Compound, Symmetry, System, Method, Density of states within about 0.4 eV of the Fermi energy [states/eV per atom]
ordered Hf1.5Zr3Ti1.5FeSe2, P31m, P = 3 GPa, r²SCAN+rVV10, 0.700